Simulation summary

[r²SCAN+rVV10] AlNa5S4 (Pmc2_1), NM calculation: computed minimum vertical gap between the valence and conduction bands = 3.25 eV